First-principles data

According to HSE06, a Cd(Si) center in O4 Si1 Zr1 (#141) (remark: the host's gap may be too narrow) has a (+2/+1) double donor level above the valence band of 0.84 eV, a (+2/+1) double donor level below the conduction band of 5.62 eV, a (+1/-2) transition level above the valence band of 1.98 eV and a (+1/-2) transition level below the conduction band of 4.48 eV. According to r²SCAN+rVV10 with HSE06 band edges + a hydrogenic model with r²SCAN's band mass, a Sc(Cd) center in wurtzite CdS (remark: less sure for a partly filled d or f shell; this method missed its lab check) has a (+1/0) donor level above the valence band of 2.20 eV and a donor ionization energy (+1/0) of 0.03 eV. At the DD-RSH-CAM level, interstitial Au in rutile MgF2 (P42/mnm) (remark: a lower state may be missing; spin-orbit coupling matters here, and is left out; less sure for a partly filled d or f shell; the host's gap may be too wide; the guest may have taken a host atom's site; this method missed its lab check) shows a (+2/+1) double donor level above the valence band of 6.00 eV, a (+2/+1) double donor level below the conduction band of 8.21 eV, a (+1/-1) transition level above the valence band of 9.68 eV and a (+1/-1) transition level below the conduction band of 4.54 eV. According to DD-RSH-CAM, a Pd(Al) center in rhombohedral LaAlO3 (#167) (remark: less sure for a partly filled d or f shell; r2SCAN misplaces the host's 4f levels; a charge may not be stable; the host's gap may be too wide) has a (+1/0) donor level above the valence band of 3.04 eV, a donor ionization energy (+1/0) of 3.37 eV, an acceptor ionization energy (0/-1) of 3.26 eV and a (0/-1) acceptor level below the conduction band of 3.16 eV. According to HSE06, the V(Si)-As(Si) associate in 4H-SiC (kk configuration on Si sites, total magnetic moment 2 μ_B for q = -1 and 1 μ_B for q = -2) (remark: the spin is unsure) has a (-1/-2) double acceptor level above the valence band of 2.30 eV and a (-1/-2) double acceptor level below the conduction band of 0.84 eV. At the r2SCAN level, Be on Al's site in α-Al2O3 (R-3c) (net spin 3 μB at charge +2 and 2 μB at charge +1) (remark: the spin is unsure; one charge would lose its carrier to a band; this method missed its lab check) shows a (+2/+1) double donor level above the valence band of -0.22 eV and a (+2/+1) double donor level below the conduction band of 7.37 eV. According to r2SCAN, a Te(O) center in wurtzite ZnO (charge-state-specific ground-state geometry) (remark: not checked against measurements) has a (+1/0) donor level above the valence band of 0.17 eV, a pressure derivative of the (+1/0) level position above the valence-band maximum of -8 meV/GPa and a pressure dependence of the (+1/0) level depth below E_C, d(E_C − E_T)/dP of 18 meV/GPa. According to DD-r²SCAN, a Ni(Sn) center in rutile SnO2 (#136) (net magnetization 1 μB (q = +1), 0 μB (q = 0)) has a (+1/0) donor level above the valence band of 1.03 eV and a donor ionization energy (+1/0) of 2.96 eV.